First-principles data

an O vacancy with added 2 F near the interface of amorphous HfO2 on amorphous InGa3Zn2O8, 1.4 Å into the amorphous InGa3Zn2O8 from interface 1 / HISS (remark: one site in one model; includes a wider rearrangement of the stack; a lower structure may be missing; not checked against measurements) / binding energy (positive if bound) relative to 2 free F atoms (Fermi level at the VBM of amorphous InGa3Zn2O8) 1.33 eV / binding energy (positive if bound) relative to 2 free F atoms (Fermi level at mid-gap of amorphous InGa3Zn2O8) 5.14 eV